DFT results

Within BEEF-vdW, the (10-10) surface of Ti3Co2Cu [P-3m1] (7.2 Å film) is found to have a magnetization M of 0.00 μB per atom.

Within r²SCAN, Ta2RuFe3(10-10) [P63/mmc, no. 194] (film thickness 4.1 Å) is found to have an average nearest-neighbor distance of 2.507 Å, a z_max − z_min of the slab's atomic positions of 2.984 Å and a minimum interatomic distance of 2.334 Å.

AuZnGe [F-43m, no. 216] was studied in HISS, where its mean density of states in a window of roughly ±0.4 eV centred on E_F equals 0.232 states/eV per atom.

Pt2PdB [Cmcm, no. 63] was studied in MACE-MPA-0 (machine-learned potential), where its incompressibility equals 213 GPa.

Within r2SCAN+SOC, Sr2Ir3AgSn4 [P-4m2, no. 115] is found to have a mean density of states in a window of roughly ±0.4 eV centred on E_F of 0.585 states/eV per atom.

Within r2SCAN+rVV10, W2SnS5Te [Cm] is found to have a hole eff. mass (directional harmonic avg.) of 0.527 mₑ.

Within r²SCAN, a Nb_Ti center in TiRuAl5 [P4/mmm, no. 123] (substituted fraction x = 1/4) is found to have a mean density of states in a window of roughly ±0.4 eV centred on E_F of 0.393 states/eV per atom.

A Pb_In center in Ni2AuIn2 [P4/mbm, no. 127] (substituted fraction x = 1/12) was studied in r²SCAN, where its mean density of states in a window of roughly ±0.4 eV centred on E_F equals 0.467 states/eV per atom.

Within PBEsol, Co2Al [I4/mcm, no. 140] is found to have a magnetization M of 0.71 μB per atom.

Within PBEsol, Hg3SSe2(100) [Cmc21, no. 36] (film thickness 19.2 Å) is found to have a CBM depth below vacuum of 5.13 eV.

An Ag_Au⁰ center (next to 4 Ag and 8 Au) in Au4Ag [I4/mmm, no. 139] (calculated in a cell of 25 atoms) was studied in r²SCAN, where its mean radial displacement of the defect's first coordination shell (positive outward) equals -0.003 Å and its largest displacement of a host atom equals 0.013 Å.

Within HSE06, MnNiSe2 [P-3m1, no. 164] (remark: doubtful) is found to have a magnetization M of 0.75 μB per atom.

Within PET-MAD-S 1.6+D3(BJ) (machine-learned potential), ScAgF4 [P21/c, no. 14] is found to have a formation enthalpy of -3.22 eV atom⁻¹.

Within PET-OMAD-S (machine-learned potential), Ta2NbWC4 [P4mm, no. 99] is found to have a mean atomic volume of 10.8 Å^3/atom.

P substituting for Se (site 1 of 2) in Pb8S5Se3 [P2/m] (1 in 6) was studied in AM05, where its calculated energy of the lowest unoccupied state relative to the highest occupied state equals 0.000 eV.

A V_N⁰ center (site 2 of 2) in ScHf5N6 [C2/m, no. 12] (calculated in a cell of 36 atoms) was studied in HSE06, where its mean density of states in a window of roughly ±0.4 eV centred on E_F equals 0.247 states/eV per atom.